First-principles data

DFT-r2SCAN predicts that Ca₂InSbO₆ in P2₁/c, monoclinic has a C44 of 91.6 GPa, a C55 of 73.3 GPa, a C66 of 78.2 GPa, a C15 of 0.4 GPa, a C25 of -5.8 GPa and a C35 of 9.2 GPa.
DFT-r2SCAN gives TlZn₄Sb₃O₁₂ in R3, rhombohedral a C11 of 201 GPa, a C12 of 106 GPa, a C13 of 88.8 GPa, a C33 of 206 GPa, a C44 of 54.2 GPa and a C14 of -3.2 GPa.
r2SCAN+rVV10 predicts that CuH3IO6·H2O in P212121 has a C11 of 93.7 GPa, a C12 of 25.8 GPa, a C13 of 47.4 GPa, a C22 of 50.5 GPa, a C23 of 39.2 GPa and a C33 of 140 GPa.
DFT-r2SCAN gives YRu₂Ge₂ (yttrium ruthenium germanide) in I4/mmm, tetragonal a C11 of 241 GPa, a C12 of 111 GPa, a C13 of 99.5 GPa, a C33 of 221 GPa, a C44 of 58.4 GPa and a C66 of 93.2 GPa.
DFT-r2SCAN predicts that intermetallic Ca₂Cu₇Al₃ in P2/m, monoclinic has a C44 of 46.0 GPa, a C55 of 41.8 GPa, a C66 of 58.0 GPa, a C15 of -2.6 GPa, a C25 of 4.6 GPa and a C35 of -4.2 GPa.
DFT-r2SCAN gives SrAl₃Ge (strontium aluminum germanide) in I4mm, tetragonal a C11 of 65.9 GPa, a C12 of 46.0 GPa, a C13 of 53.8 GPa, a C33 of 84.6 GPa, a C44 of 33.8 GPa and a C66 of 28.8 GPa.
DFT-r2SCAN predicts that CaMn₂AsN in Cmcm, orthorhombic has a C44 of 73.3 GPa, a C55 of 55.5 GPa and a C66 of 40.7 GPa.
DFT-r2SCAN gives α-CuMoO₄ a C44 of 21.1 GPa, a C55 of 24.2 GPa, a C66 of 27.4 GPa, a C14 of 0.0 GPa, a C15 of 6.9 GPa and a C16 of 3.4 GPa.
r2SCAN+U predicts that low-temperature tetragonal (LTT) Nd₂NiO₄ has a C11 of 163 GPa, a C12 of 140 GPa, a C13 of 113 GPa, a C33 of 293 GPa, a C44 of 72.7 GPa and a C66 of 109 GPa.
DFT-r2SCAN gives Fr₂KScF₆ (francium potassium scandium fluoride) in Fm-3m, cubic a C11 of 69.7 GPa, a C12 of 20.9 GPa and a C44 of 15.3 GPa.
r2SCAN+U gives Ba₆Y₂Co₄O₁₅ (barium yttrium cobalt oxide) in P2/c, monoclinic a C44 of 43.8 GPa, a C55 of 44.2 GPa, a C66 of 43.0 GPa, a C15 of -0.3 GPa, a C25 of 2.9 GPa and a C35 of -0.8 GPa.
r2SCAN+rVV10 gives Ba₆Sb₂AsN in P2₁/c, monoclinic a C11 of 39.9 GPa, a C12 of 27.8 GPa, a C13 of 27.0 GPa, a C22 of 50.0 GPa, a C23 of 22.1 GPa and a C33 of 55.4 GPa.
r2SCAN+rVV10 gives Sc4BiSbTe2 in P2/m a C44 of 55.5 GPa, a C55 of 55.3 GPa, a C66 of 41.3 GPa, a C15 of -20.5 GPa, a C25 of 19.9 GPa and a C35 of -0.1 GPa.
DFT-r2SCAN gives intermetallic HfZr₃Cu₂ in P4mm, tetragonal a C11 of 193 GPa, a C12 of 67.0 GPa, a C13 of 93.6 GPa, a C33 of 159 GPa, a C44 of 65.8 GPa and a C66 of 37.5 GPa.
DFT-r2SCAN gives CuZnP in R3m a C11 of 184 GPa, a C12 of 82.8 GPa, a C13 of 47.2 GPa, a C33 of 119 GPa, a C44 of 13.3 GPa and a C14 of -8.5 GPa.
DFT-r2SCAN predicts that InTiSbO₆ in P-31c, trigonal has a C11 of 330 GPa, a C12 of 152 GPa, a C13 of 116 GPa, a C33 of 212 GPa, a C44 of 78.2 GPa and a C15 of 4.9 GPa.
DFT-r2SCAN gives intermetallic Ba₂Pt₂GaSn₃ in Cm, monoclinic a C44 of 49.0 GPa, a C55 of 20.4 GPa, a C66 of 15.4 GPa, a C15 of 2.9 GPa, a C25 of -1.4 GPa and a C35 of 0.2 GPa.
DFT-r2SCAN gives BaZnOSe in Cmcm, orthorhombic a C11 of 121 GPa, a C12 of 49.6 GPa, a C13 of 17.0 GPa, a C22 of 84.5 GPa, a C23 of 27.7 GPa and a C33 of 138 GPa.
DFT-r2SCAN predicts that ScTiP (scandium titanium phosphide) in P4/nmm, tetragonal has a C11 of 199 GPa, a C12 of 102 GPa, a C13 of 73.4 GPa, a C33 of 243 GPa, a C44 of 86.8 GPa and a C66 of 109 GPa.
DFT-r2SCAN predicts that SrCa3Zn4 in P4/mmm has a C11 of 69.7 GPa, a C12 of 8.5 GPa, a C13 of 23.8 GPa, a C33 of 53.1 GPa, a C44 of 26.4 GPa and a C66 of 15.1 GPa.
DFT-r2SCAN predicts that CaNbO4 in P-1 has a C45 of -20.5 GPa, a C46 of -0.7 GPa and a C56 of -4.5 GPa.
r2SCAN+rVV10 gives C₁₂H₁₄N₂O₃S in P-1, triclinic a C24 of -2.7 GPa, a C25 of -1.3 GPa, a C26 of -5.2 GPa, a C34 of -3.8 GPa, a C35 of -5.6 GPa and a C36 of -0.2 GPa.
r2SCAN+rVV10 gives Ca₂LaAgSe₄ (calcium lanthanum silver selenide) in P2/m, monoclinic a C44 of 33.3 GPa, a C55 of 32.0 GPa, a C66 of 24.4 GPa, a C15 of -11.0 GPa, a C25 of 5.1 GPa and a C35 of -3.8 GPa.
r2SCAN+rVV10 predicts that C₁₆H₁₄Cl₂N₂O₂ in P-1, triclinic has a C45 of -4.4 GPa, a C46 of 0.5 GPa and a C56 of -1.7 GPa.